Calculated properties

hexagonal CoWP2 (P63/mmc) by r2SCAN-L -> density of states N(E) averaged over approximately EF ± 0.4 eV 0.411 states/eV per atom
triclinic Ag3Zn4Al4 (P-1) by GGA-PBEsol -> density of states N(E) averaged over approximately EF ± 0.4 eV 0.305 states/eV per atom
rhombohedral LaZrN2 (R-3m), C substituting for N (CN), 1 in 14 by GGA-PBEsol -> density of states N(E) averaged over approximately EF ± 0.4 eV 0.268 states/eV per atom
monoclinic Mg6InGa5 (C2/m), neutral Mg vacancy defect (VMg) (next to 6 Ga, 2 In and 4 Mg), 24-atom cell by HSE06 -> density of states N(E) averaged over approximately EF ± 0.4 eV 0.332 states/eV per atom
FePt6Pd (P4/mmm) by r²SCAN -> density of states N(E) averaged over approximately EF ± 0.4 eV 0.909 states/eV per atom, spin polarization ratio near the Fermi energy -7.24 %, maximum atom-resolved spin moment 3.494 μB
Yb5Ag3 (Fmmm) by r²SCAN -> density of states N(E) averaged over approximately EF ± 0.4 eV 0.558 states/eV per atom
orthorhombic SrPd2SnAs (Cmme), Pb substituting for As (PbAs), 1 in 6 by HSE06 -> density of states N(E) averaged over approximately EF ± 0.4 eV 0.375 states/eV per atom
orthorhombic VHf2NbO8 (Cmm2), neutral Hf vacancy defect (Va_Hf) (site 2 of 2), 24-atom cell by GGA-PBEsol -> density of states N(E) averaged over approximately EF ± 0.4 eV 0.002 states/eV per atom, cell spin magnetic moment 0.001 μB, maximum atom-resolved spin moment 0.000 μB
tetragonal Ir2Ni3Cu3Al8 (P4mm), Zn substituting for Cu (ZnCu) (next to 8 Al, 1 Cu and 5 Ir), 1 in 6 by GGA-PBEsol -> density of states N(E) averaged over approximately EF ± 0.4 eV 0.337 states/eV per atom
orthorhombic SrCaGaSi (Amm2), La substituting for Ca (LaCa), 1 in 7 by r²SCAN -> density of states N(E) averaged over approximately EF ± 0.4 eV 0.374 states/eV per atom
TaNb3Mo4 (P2/m) by r²SCAN -> density of states N(E) averaged over approximately EF ± 0.4 eV 0.720 states/eV per atom, Voigt–Reuss–Hill shear modulus 73.19 GPa, aggregate Young's modulus Y (VRH) 198.2 GPa, Poisson's ratio νH in the Hill approximation 0.354, longitudinal wave speed cL in a polycrystal 5.554 km s⁻¹, shear sound speed (polycrystalline) 2.640 km s⁻¹
tetragonal Sc5InAl2 (I4/mcm), Ti substituting for Sc (TiSc) (6-fold site), 1 in 20 by r²SCAN -> density of states N(E) averaged over approximately EF ± 0.4 eV 0.920 states/eV per atom
monoclinic Li2ScMnS4 (P2/m), neutral Li-on-Mn antisite defect (LiMn), 32-atom cell by r²SCAN -> density of states N(E) averaged over approximately EF ± 0.4 eV 0.080 states/eV per atom, spin polarization ratio near the Fermi energy 73.43 %, cell spin magnetic moment 10 μB, maximum atom-resolved spin moment 3.825 μB
trigonal FeCoAl (P3m1), neutral Fe vacancy defect (VFe) (8-fold site), 36-atom cell by GGA-PBEsol -> density of states N(E) averaged over approximately EF ± 0.4 eV 0.788 states/eV per atom, spin polarization ratio near the Fermi energy -12.93 %, maximum atom-resolved spin moment 2.567 μB
Ti3Rh (Cmcm), Zr substituting for Ti (site 1 of 2), 1 in 24 by BEEF-vdW -> density of states N(E) averaged over approximately EF ± 0.4 eV 1.084 states/eV per atom
UPdIn (P31m), neutral In vacancy, 27-atom cell by HSE06 -> density of states N(E) averaged over approximately EF ± 0.4 eV 0.542 states/eV per atom, spin polarization ratio near the Fermi energy 10.35 %, cell spin magnetic moment 23.27 μB, maximum atom-resolved spin moment 2.217 μB